| Compound | Space group | System | Functional | Result |
|---|---|---|---|---|
| Cu2Ga2SeS3 | C2 | temperature: 900, bands: hse06, carriers: holes, doping: 19 | perturbation theory (r2SCAN) | high-frequency dielectric constant ε_∞ used in the AMSET calculation 7.9 |
| antiperovskite Mn3CuN | - | - | r2SCAN | magnetization allowing for noncollinear spins 1.22 T; stabilisation of the most favourable collinear or non-collinear magnetic structure with respect to FM 45 meV per magnetic atom |